Simulation summary

Formula, Symmetry, Theory, Remark, Maximum zone-center phonon frequency (no LO-TO splitting) [1/cm]
AlAg2Ti, P4/mmm, HSE12, without LO-TO splitting, 234
Cu5Pt6Co, Immm, EAM (force field), without LO-TO splitting, 241
AlCoNO, Pmc21, MACE-MPA-0 (machine-learned potential), not the ground state; without LO-TO splitting, 631
AlCaCl6, Fm-3m, PET-MAD-S 1.6 (machine-learned potential), without LO-TO splitting, 333
Re5WNb2, Imm2, MACE-MPA-0 (machine-learned potential), without LO-TO splitting, 231
CrWSc, Imma, MACE-MPA-0 (machine-learned potential), without LO-TO splitting, 186
Zn2Ag5Mg, I4/mmm, PET-OMAD-S (machine-learned potential), without LO-TO splitting, 261
Cd3PCl3, Pm, PET-OMat-S (machine-learned potential), without LO-TO splitting, 336
ordered Mg0.5Cd0.5Cl, P63/mmc, optB86b-vdW, without LO-TO splitting, 407
PbGa2BaO6, R-3, SevenNet-0 (machine-learned potential), without LO-TO splitting, 527
Au6PtMg, I4/mmm, EAM (force field), without LO-TO splitting, 331
AlMo4Ti5, P4/mmm, MACE-MPA-0 (machine-learned potential), without LO-TO splitting, 279
Ni6AlZr, P4/mmm, PBEsol, without LO-TO splitting, 329
Pb4ZnS4Se, R3m, SevenNet-0 (machine-learned potential), without LO-TO splitting, 253
InNi2PtSc4, R-3m, PBEsol, without LO-TO splitting, 250
Ag2Zn3Al3, R32, HSEsol, without LO-TO splitting, 368